{"compound": "a-Y₁₉Zr₁₀.₈Lu₄.₅Ti₃O₆₂.₈", "method": "r2SCAN", "remark": "a learned potential made the glass", "DC dielectric constant": 19.3}
{"compound": "a-Si₁₃.₂Al₁₂.₂P₈.₅O₆₆", "method": "r2SCAN", "remark": "a learned potential made the glass", "DC dielectric constant": 4.55}